Calculated properties

Task: estimate the PET-OMat-S (machine-learned potential) result for Fe$_7$Si [I4/mmm, no. 139] (remark: without LO-TO splitting).
Answer: ω$_{max}$(Γ) 338 cm⁻¹

Task: estimate the PBEsol result for Zr8Si [I4/mmm] (remark: without LO-TO splitting).
Answer: ω$_{max}$(Γ) 264 cm⁻¹

Q: What does PBEsol give for Fe$_2$PtNi$_4$ [Cm, no. 8] (remark: without LO-TO splitting)?
A: The ω$_{max}$(Γ) is 277 cm⁻¹.

Task: estimate the Stillinger-Weber (force field) result for Cd$_2$Zn$_3$Se$_2$Te$_3$ [Cm, no. 8] (remark: without LO-TO splitting).
Answer: ω$_{max}$(Γ) 304 cm⁻¹

Task: estimate the PBEsol result for Mg$_2$ZrTi [P4mm, no. 99] (remark: without LO-TO splitting).
Answer: ω$_{max}$(Γ) 245 cm⁻¹

Q: What does PBEsol give for Hf$_2$NiCu$_3$Ga$_2$ [P3m1, no. 156] (remark: without LO-TO splitting)?
A: The ω$_{max}$(Γ) is 239 cm⁻¹.

Q: What does PBEsol give for CaInClBr2 [Cmcm] (remark: without LO-TO splitting)?
A: The ω$_{max}$(Γ) is 240 cm⁻¹.

Task: estimate the PBEsol result for Ti$_6$C$_2$O [P4$_2$/mnm, no. 136] (remark: without LO-TO splitting).
Answer: ω$_{max}$(Γ) 702 cm⁻¹